Computed values

the SnS-type GeSe monolayer (at +1% biaxial strain, uniform polarization reversal at fixed lattice) was studied in r2SCAN (remark: not checked against measurements), where its energy barrier for polarization reversal equals 523.29 meV per 4-atom cell. Within r2SCAN, L10 PtCd (r2SCAN structure) is found to have a mean Fermi velocity v_F of 12.2 ×10⁵ m/s. the OH-covered N-terminated ε-TaN(10-11) surface (1.12 nm² cell) was studied in rev-vdW-DF2, where its Φ(θ = 0.9 nm⁻²) equals 4.04 eV, its layer-averaged Bader charge of the adsorbates at a surface density of 0.9 nm⁻² equals -0.65 e, its Φ(θ = 3.6 nm⁻²) equals 3.71 eV, its layer-averaged Bader charge of the adsorbates at a surface density of 3.6 nm⁻² equals -0.65 e, its Φ(θ = 5.4 nm⁻²) equals 3.60 eV and its layer-averaged Bader charge of the adsorbates at a surface density of 5.4 nm⁻² equals -0.63 e. Within LAK on r2SCAN geometries, a Zn atom (bonded to 3 O; to 4 O without the defect; 2.70 Å from the defect) at an O vacancy (charge +2; the missing O was bonded to 2 Ga and 1 Zn; nearest metals Ga at 2.3 Å, Zn at 2.7 Å, Ga at 3.2 Å, Ga at 3.4 Å and Zn at 3.5 Å) in amorphous In-Ga-Zn-O (In:Ga:Zn = 1:3:2) (remark: such values missed their lab check; a learned potential made the glass) is found to have a QCC C_Q for Zn-67 of 53.6 MHz. Within transition-state theory on ωB97M-V//r2SCAN+rVV10, PH3 adsorbed on amorphous Si3N4 with 4.3 NH2 and 4.3 NH per nm² (1.16 nm² cell, gas at 10 Pa) (remark: not checked against measurements; one patch of a glass that a learned potential made; the slab has a lower form) is found to have a log₁₀ of the equilibrium fractional surface coverage of the undissociated molecule at 250 °C, reactions excluded of -7.9. An O atom (bonded to 4 Ga; 3.08 Å from the defect) at an O vacancy holding two H (charge +2; as one H on metal and a hydroxyl; the missing O was bonded to 3 Ga; nearest metals Ga at 1.8 Å, Ga at 1.9 Å, Ga at 2.2 Å, Ga at 2.8 Å and Ga at 2.9 Å) in glassy Ga2O3 was studied in HSE06 on r2SCAN geometries (remark: such values missed their lab check; a learned potential made the glass), where its ¹⁷O quadrupole coupling constant (C_Q) equals -2.11 MHz. Within optB88-vdW//r2SCAN+rVV10, the reaction O-H* + SiMe3(NMe2) → O-SiMe3* + HNMe2 (SiMe3(NMe2) = (dimethylamino)trimethylsilane) on OH/H-terminated Si(100)-(2×1) (one of each per dimer, all OH on the same side of the dimer row) (1.18 nm² cell) (remark: not checked against measurements) is found to have a ΔE, separated reactants → adsorbed products of -1.44 eV, a ΔE, separated reactants → separated products of -1.02 eV and a by-product desorption energy of 0.42 eV. Within B2GP-PLYP-D3(BJ)//ωB97X-D3(BJ), dissociative electron capture by gaseous ClNO to give NCl⁻ and atomic oxygen (remark: not checked against measurements) is found to have a thermodynamic energy threshold E_thr at 0 K of 4.57 eV. Within RPBE//rev-vdW-DF2, the loss of one H atom from adsorbed CH3CH2CHCH2 to the Ir(211) surface, leaving CH3CHCHCH2* and H* is found to have an activation energy from the adsorbed reactant of 0.14 eV and an apparent activation barrier, referenced to the gas-phase reactant of -0.88 eV. the gas-phase reaction Zr(iPr)(NMe2)3 → ZrH(NMe2)3 + propene was studied in PBE0-D3(BJ), where its magnitude of the imaginary frequency at the transition state equals 187 cm-1, its TS C-H bond distance (cleaving bond) equals 1.904 angstrom, its TS Zr-C bond distance (cleaving bond) equals 2.588 angstrom and its forming Zr-H bond length in the transition state equals 1.900 angstrom. (cyclopentadienyl)tris(dimethylamido)zirconium adsorbed on a-SiO2 (4.1 OH/nm²) (1.45 nm² cell) was studied in transition-state theory on HSE06-D3(BJ)//r2SCAN+rVV10 (remark: not checked against measurements; one patch of a glass that a learned potential made; the slab has a lower form), where its E_a(molecular desorption, 250 °C) in the Arrhenius rate law equals 1.31 eV, its decadic logarithm of the molecular desorption rate constant in s⁻¹ at 150 °C equals 5.8, its decadic logarithm of the molecular desorption rate constant in s⁻¹ at 250 °C equals 8.8, its decadic logarithm of the molecular desorption rate constant in s⁻¹ at 350 °C equals 10.8 and its decadic logarithm of the molecular desorption rate constant in s⁻¹ at 450 °C equals 12.3. Within ωB97M-V/SMD//B3LYP-D4 with 12 explicit outer waters, the [SiO2F2]²⁻ anion in water (tetrahedral, singlet) is found to have a total IAO charge of the explicit outer hydration shell of -0.62 e. Within r2SCAN, F at an interstitial site in amorphous In-Ga-Zn oxide (In:Ga:Zn = 4:2:3 at. ratio) (at a site where it rests at charge -1 as a fluoride ion, with F bonded to In at 2.23 Å, In at 2.25 Å, Zn at 2.49 Å, Fermi level at the conduction band minimum, against ½F2) (remark: a learned potential made the glass; not checked against measurements; one site in one model) is found to have a formation energy of the defect in the -1 charge state of -2.50 eV. the process HF + SiH2(OH)(SiH3) → SiH2F(SiH3) + H2O in the aqueous phase (undissociated molecules at 1 mol/L in pure water, no explicit solvent) was studied in r2SCAN-D4/SMD//B3LYP-D4 (remark: checked against only a few measurements; the continuum hydrates HF too weakly), where its Gibbs free energy of reaction at 25 °C equals -33.4 kJ mol⁻¹. the surface reaction cyclo[C(C(C)(CH))CHCHC(CH2)CHCH](a) → cyclo[C(C(C)2)CHCHC(CH2)CHCH](a) + H(a) on the Ru(0001) facet was studied in r2SCAN+rVV10//rev-vdW-DF2 (remark: the same calculation in rev-vdW-DF2 missed its lab check), where its activation energy from the adsorbed reactant equals 0.47 eV. Within PBEsol, zinc- and hafnium-codoped wurtzite Al0.67Sc0.33N, with 2.08% and 2.08% of cation sites occupied, respectively (stress-free, one quasi-random Al30Sc16HfZnN48 cell) is found to have a clamped static relative permittivity perpendicular to the c axis of 10.14 and a c-axis static dielectric constant, strain-clamped of 14.68. Y-doped wurtzite AlN with Y on 33.3% of cation sites ((0001) film at +3% biaxial strain, one quasi-random Al32Y16N48 cell) was studied in r2SCAN+rVV10 (remark: this method missed its lab check), where its electromechanical coupling coefficient k_t² equals 19.3 %. Within LDA on r2SCAN+rVV10 geometries, a freestanding Hf0.5Zr0.5O2 membrane with (001) faces and 6 cation layers, derived from the monoclinic P21/c polymorph (Hf and Zr in alternate planes, with 4 H2O taken up on each face per 27 Å² cell) (remark: not checked against measurements) is found to have a relative energy (references: bulk monoclinic P21/c and free H2O, 0 K) of -470.5 meV per cation and a bulk energy of the parent phase with respect to monoclinic P21/c bulk of 0.3 meV per cation. the reaction MoH(Cp)* → Mo(Cp)* + H* on Mo(110) was studied in harmonic transition-state theory on r2SCAN+rVV10//rev-vdW-DF2 (remark: the same calculation in rev-vdW-DF2 missed its lab check on barriers), where its log10 of the forward rate constant in s⁻¹ at 200 °C equals 9.7, its log10 of the forward rate constant in s⁻¹ at 300 °C equals 10.3, its log10 of the forward rate constant in s⁻¹ at 400 °C equals 10.7 and its log10(k_rev/s⁻¹) at 300 °C, per site at unit coverages equals 10.7. Within HSE06, N at O's lattice site in an m-HfO2(010) stack between TiN(001) electrodes, excess O 3.7 nm⁻² (10.0 Å from the electrode's outer plane at interface 1, in the monoclinic HfO2, at a site bonded to 3 Hf, 9.4×10¹³ per cm²) (remark: one site in one model) is found to have a charge state of the defect when the electrode sets the Fermi level of -1 e, an electrons donated by the defect to the electrode (Bader) of -0.44, a d_min of the N atom (bond to Hf) of 1.98 angstrom and a QTAIM atomic charge of N of -1.70 e. The removal of one surface atom as H2O(g) on initially bare rutile TiO2(110) surface at HF coverage of 7.8 nm⁻² (1.15 nm² cell) was studied in r2SCAN+rVV10 (remark: not checked against measurements; a rebuilt layer, which a real surface needn't reach; an upper bound; sensitive to the slab's thickness), where its energy required for removal at the least strongly held site found, any ligands being taken from the surface equals 0.85 eV. A freestanding 0.78 nm (111) film of Ir-Al compound IrAl (Pm-3m) (9 atomic layers, both faces Al-terminated, 300 K, current along [1-21]) was studied in r2SCAN (remark: not checked against measurements), where its ballistic conductance divided by width (G_b/W) equals 6.22 G₀/nm, its Sharvin conductance per unit area equals 0.619 ×10¹⁵ S/m², its area-normalized ballistic conductance relative to bulk equals 2.01 and its (σ/τ)/(σ/τ)_bulk at equal constant τ equals 1.75. Interstitial Cu at the (110) antiphase boundary in gallium phosphide (GaP) (F-43m) (after sliding sideways from the ideal structure, charge +1, relative to its lowest site in the bulk) was studied in HSE06 on r2SCAN geometries (VASP) (remark: not checked against measurements), where its site energy at 1.6 Å from the fault center with 3 P and 2 Ga neighbors equals 0.037 eV and its segregation energy at a site with 4 phosphorus neighbours, 4.9 Å from the fault centre equals -0.023 eV. Within HSE06, Cl-doped amorphous In-Zn-O (one Cl_O, In:Zn = 2:1) (at an O site originally bonded to In at 2.10 Å, In at 2.18 Å, In at 2.26 Å, In at 2.26 Å) (remark: a learned potential made the glass; not checked against measurements; one site in one model; the ion has left its site, so it's more like an interstitial near a neutral vacancy) is found to have a charge-state transition level (+/-) under the CBM of -0.98 eV. Within PBEsol, the coincidence interface of tetragonal MoSi2(110) with bcc Ta(110) (matched at 3:7 surface cells, rotated by 24.7°, Ta strained by 1.4% and -3.1%) (remark: not checked against measurements; an idealized interface) is found to have a W_sep, cleavage plane in MoSi2 behind its interfacial layer of 4.30 J m⁻². Ti on the Ni site at the (011) twin boundary in MnP-type NiSi (one solute atom per 0.66 nm²) was studied in RPBE (remark: not checked against measurements), where its Rice-Wang change in work of separation per solute atom, solute at its most stable site on either fracture surface (negative if embrittling) equals -0.48 eV. The Ga-Zn pair (Ga_Zn–Zn_Ga) in indium gallium zinc oxide (InGaZnO4) (P2/m) (with its cations ordered, in its lowest form at each charge) was studied in HSE06 (remark: not checked against measurements), where its relaxation volume ΔV_rel of the 0 charge state equals 0.4 Å^3, its rate of change of formation energy with (001) in-plane biaxial tensile strain at charge 0 equals 5 meV/% and its dE_f/dε (uniaxial stress ∥ [100], tensile ε > 0, q = 0) equals 16 meV/%. The F-Ga pair (F_O–Ga_Sn) in cassiterite (SnO2) (charge 0, atom: Ga with 5 O at 1.91 to 2.00 Å and 1 F at 2.29 Å, part of the defect) was studied in r2SCAN, where its ground-state q_Bader(Ga) equals 2.01 e. Within HSE06 (relaxed in HSE06), an interstitially incorporated O2 molecule in amorphous indium-zinc oxide (In:Zn molar ratio of 1:5) (at a site beside a void where it rests at charge 0 as a triplet O2 molecule, with O bonded to no metal, and O bonded to Zn at 2.27 Å) (remark: a learned potential made the glass; not checked against measurements, and a related check on crystals missed; one site in one model) is found to have a charge-state transition level (0/2-) under the CBM of 0.93 eV, a charge-state transition level (0/-) under the CBM of 0.88 eV and a charge-state transition level (-/2-) under the CBM of 0.98 eV. The reaction SiHCl3(g) → SiCl3* + H* (dissociative adsorption; SiCl3 goes to the Ge atom and H to the Si atom) at the two atoms of one dimer (bare Si and bare Ge) on clean Si(001)-2×1 (2.36 nm² cell) was studied in HSE06-D3(BJ)//r2SCAN+rVV10 (remark: r2SCAN+rVV10 missed its lab check on barriers), where its activation energy with respect to the adsorbed reactant equals 0.44 eV, its ΔE_TS with reactants at infinite separation as reference equals -0.14 eV, its reverse activation energy equals 2.20 eV and its effective energy barrier (largest climb from any state to any later state on the path) equals 0.44 eV. Within LAK on r2SCAN geometries, an O atom (bonded to 2 In and 1 Ga at 1.83 to 2.09 Å) in amorphous In-Ga oxide (In:Ga = 1:1) (defect-free, quenched sample 1) (remark: such values missed their lab check; a learned potential made the glass) is found to have a ¹⁷O quadrupole coupling constant (C_Q) of 4.42 MHz. wurtzite MgO with 4 Be for Mg in 16 formula units (lowest arrangement found, stress-free, space group Pmc21) was studied in HSE06 on r2SCAN+rVV10 geometries (remark: not checked against measurements; the wurtzite cell's phonons weren't tested), where its calculated E_gap equals 5.33 eV.